Calculated properties

* Zr2Pd3AlCl2 [I-4m2, no. 119], at 1.5 GPa: DFT (LDA) electronic density of states near the Fermi level (within about 0.2 eV) 0.555 states/eV per atom
* Li5In4 [P-3m1, no. 164], +1.6% uniaxial strain along [11-20]: DFT-PBEsol electronic density of states near the Fermi level (within about 0.2 eV) 0.168 states/eV per atom, elastic strain energy 0.801 meV atom⁻¹, tension-positive uniaxial stress 1.014 GPa
* CoAg3 [Pmm2], +3% uniaxial strain along [100]: DFT-PBEsol electronic density of states near the Fermi level (within about 0.2 eV) 1.042 states/eV per atom, spin polarisation of the electronic states near the Fermi level -75.01 %, largest single-site spin moment (m_max) 1.718 μ_B, elastic strain energy 5.856 meV atom⁻¹, tension-positive uniaxial stress 3.850 GPa
* Zr6CoAl2 [P-62m, no. 189]: DFT-PBE (remark: doubtful: the k-mesh, or the interpolation on it, may be too coarse) electronic density of states near the Fermi level (within about 0.2 eV) 1.148 states/eV per atom
* Si4GeCSn2 [Cm, no. 8], +0.75% biaxial strain in the (001) plane: DFT (LDA) electronic density of states near the Fermi level (within about 0.2 eV) 0.090 states/eV per atom, elastic strain energy 1.127 meV atom⁻¹, mean in-plane stress (negative in compression) 1.227 GPa
* VMoTe4, nanosheet, on the lattice of WMoTe4: DFT-r2SCAN electronic density of states near the Fermi level (within about 0.2 eV) 0.588 states/eV per atom
* Rh2Cu [I4/mcm]: DFT-PBE electronic density of states near the Fermi level (within about 0.2 eV) 1.391 states/eV per atom, spin polarisation of the electronic states near the Fermi level -5.55 %, largest single-site spin moment (m_max) 0.784 μ_B
* palladium [Fm-3m, no. 225]: optB88-vdW electronic density of states near the Fermi level (within about 0.2 eV) 2.212 states/eV per atom, average electron speed at the Fermi level 2.776 10⁵ m/s, Hill-averaged shear modulus GH 44.15 GPa, Hill-averaged Young's modulus 121.9 GPa, elastic constant C11 201.9 GPa, elastic constant C12 154.7 GPa [experiment: shear modulus = 43 GPa (polycrystal, 298 K, coarse-grained, ultrasonic), Young's modulus = 115 GPa, C11 = 222.13 GPa (single crystal, 293 K, ultrasonic), C12 = 176.04 GPa (fcc, single crystal, 300 K, adiabatic)]
* Ru4Pt [P-3m1, no. 164], -1% biaxial strain in the (0001) plane: DFT-PBE electronic density of states near the Fermi level (within about 0.2 eV) 0.951 states/eV per atom, elastic strain energy 5.233 meV atom⁻¹, mean in-plane stress (negative in compression) -6.077 GPa
* TaAl [Cmmm, no. 65]: DFT-PBEsol electronic density of states near the Fermi level (within about 0.2 eV) 0.362 states/eV per atom, average electron speed at the Fermi level 5.663 10⁵ m/s, Hill-averaged shear modulus GH 72.23 GPa, Hill-averaged Young's modulus 189.3 GPa, νH 0.311, polycrystalline longitudinal sound velocity 4.993 km s⁻¹
* platinum dibismuthide [I4/mmm, no. 139], -1% biaxial strain in the (001) plane: optB88-vdW electronic density of states near the Fermi level (within about 0.2 eV) 0.471 states/eV per atom, elastic strain energy 1.376 meV atom⁻¹, mean in-plane stress (negative in compression) -0.962 GPa
* cupric oxide [P42/mmc, no. 131], -2.4% biaxial strain in the (001) plane: DFT-PBEsol electronic density of states near the Fermi level (within about 0.2 eV) 0.559 states/eV per atom, average electron speed at the Fermi level 3.020 10⁵ m/s, elastic strain energy 8.073 meV atom⁻¹, mean in-plane stress (negative in compression) -4.780 GPa
* CdPbO2 [P4/mmm], on the lattice of CdHgO2: DFT (LDA) electronic density of states near the Fermi level (within about 0.2 eV) 0.103 states/eV per atom
* WTiS2Te2 [P-6m2, no. 187]: DFT-PBEsol electronic density of states near the Fermi level (within about 0.2 eV) 0.605 states/eV per atom, largest single-site spin moment (m_max) 0.000 μ_B
* Be3In [P-6m2]: DFT (LDA) electronic density of states near the Fermi level (within about 0.2 eV) 0.275 states/eV per atom
* CoAg2Cu [P-6m2], +0.5% biaxial strain in the (0001) plane: DFT-r2SCAN electronic density of states near the Fermi level (within about 0.2 eV) 0.433 states/eV per atom, average electron speed at the Fermi level 6.500 10⁵ m/s, spin polarisation of the electronic states near the Fermi level -37.40 %, largest single-site spin moment (m_max) 2.104 μ_B
* Ga3AlAs2Bi2 [Pm, no. 6]: DFT-PBEsol electronic density of states near the Fermi level (within about 0.2 eV) 0.096 states/eV per atom
* MoSnS4 [Cmmm, no. 65]: DFT-r2SCAN electronic density of states near the Fermi level (within about 0.2 eV) 0.439 states/eV per atom
* MoPtSi [F-43m, no. 216]: DFT-PBEsol electronic density of states near the Fermi level (within about 0.2 eV) 1.247 states/eV per atom, average electron speed at the Fermi level 2.468 10⁵ m/s
* RuCoSi4 [R-3m, no. 166], at 5 GPa: SCAN electronic density of states near the Fermi level (within about 0.2 eV) 0.320 states/eV per atom
* MnFeCo6 [Fm-3m]: DFT-r2SCAN electronic density of states near the Fermi level (within about 0.2 eV) 0.664 states/eV per atom, spin polarisation of the electronic states near the Fermi level -58.99 %, elastic constant C11 166.7 GPa, elastic constant C12 175.1 GPa, elastic constant C44 105.6 GPa, largest single-site spin moment (m_max) 3.326 μ_B
* SnGeSb2S5 [R3m, no. 160]: DFT (LDA) electronic density of states near the Fermi level (within about 0.2 eV) 0.131 states/eV per atom
* LaFePtGe2 [I-4m2, no. 119]: DFT-PBE electronic density of states near the Fermi level (within about 0.2 eV) 0.924 states/eV per atom, spin polarisation of the electronic states near the Fermi level -37.79 %, largest single-site spin moment (m_max) 2.232 μ_B
* GeSb2Se2Te2 [R3m, no. 160]: r2SCAN+rVV10 (remark: doubtful) electronic density of states near the Fermi level (within about 0.2 eV) 0.191 states/eV per atom
* Re2FeCu [Pmm2, no. 25], -3.6% uniaxial strain along [001]: vdW-DF-cx electronic density of states near the Fermi level (within about 0.2 eV) 0.813 states/eV per atom, average electron speed at the Fermi level 3.543 10⁵ m/s, spin polarisation of the electronic states near the Fermi level -3.85 %, largest single-site spin moment (m_max) 1.527 μ_B
* ScAgO3 [Pm-3m, no. 221]: LAK (remark: doubtful) electronic density of states near the Fermi level (within about 0.2 eV) 0.283 states/eV per atom
* InBN2 [P-6m2]: TPSS electronic density of states near the Fermi level (within about 0.2 eV) 0.119 states/eV per atom
* TaZrC2 [P4/mmm, no. 123], on the lattice of TaNbC2: DFT-PBE electronic density of states near the Fermi level (within about 0.2 eV) 0.272 states/eV per atom, average electron speed at the Fermi level 7.599 10⁵ m/s, direction-averaged Drude plasma frequency 6.530 eV, in-plane Drude plasma frequency 6.442 eV, intraband plasma frequency ωp (E ∥ c) 6.705 eV, bulk resistivity × MFP, directional mean 9.587 10⁻¹⁶ Ω m²
* hcp gold [P63/mmc, no. 194], started as hcp: DFT-r2SCAN electronic density of states near the Fermi level (within about 0.2 eV) 0.277 states/eV per atom, average electron speed at the Fermi level 13.99 10⁵ m/s
* Hf3TiTe8, nanosheet: r2SCAN+SOC (remark: doubtful) electronic density of states near the Fermi level (within about 0.2 eV) 0.260 states/eV per atom
* MoFeP2 [P-3m1, no. 164]: DFT-PBE electronic density of states near the Fermi level (within about 0.2 eV) 0.642 states/eV per atom, average electron speed at the Fermi level 2.973 10⁵ m/s
* Yb2RbTlS2Se2 [R3m, no. 160]: DFT-PBEsol (remark: doubtful) electronic density of states near the Fermi level (within about 0.2 eV) 1.630 states/eV per atom